We ran r2SCAN+rVV10 on Br6CsSb (C2/m, monoclinic) and found that its mean Bader charge (Cs) is 0.88 e, its mean Bader charge (Sb) is 1.84 e and its mean Bader charge (Br) is -0.45 e.
We ran r2SCAN on MgAg2Ga (P63/mmc) and found that its mean Bader charge (Mg) is 1.58 e, its mean Bader charge (Ag) is -0.84 e and its mean Bader charge (Ga) is 0.09 e.
We ran r2SCAN on Cu3Pt3S8 (R-3m, rhombohedral) and found that its mean Bader charge (Cu) is 0.61 e, its mean Bader charge (Pt) is 0.55 e and its mean Bader charge (S) is -0.43 e.
When AgGa5Zn4 (C2/m, monoclinic) is calculated with r2SCAN, the mean Bader charge (Ag) is -0.30 e, the mean Bader charge (Zn) is 0.07 e and the mean Bader charge (Ga) is 0.00 e.
We ran r2SCAN+rVV10 on Br6In3KTl2 (C2/m, monoclinic) and found that its mean Bader charge (K) is 0.83 e, its mean Bader charge (Tl) is 0.66 e, its mean Bader charge (In) is 0.72 e and its mean Bader charge (Br) is -0.72 e.
We ran r2SCAN on B3IrV (Cmcm, orthorhombic) and found that its mean Bader charge (V) is 1.34 e, its mean Bader charge (Ir) is -0.29 e and its mean Bader charge (B) is -0.35 e.
When CrO3V (P1, triclinic) is calculated with r2SCAN+U, the mean Bader charge (Cr) is 1.86 e, the mean Bader charge (V) is 1.95 e and the mean Bader charge (O) is -1.27 e.
When AcCsS2 (R-3m, rhombohedral) is calculated with r2SCAN+rVV10, the mean Bader charge (Cs) is 0.79 e, the mean Bader charge (Ac) is 2.07 e and the mean Bader charge (S) is -1.43 e.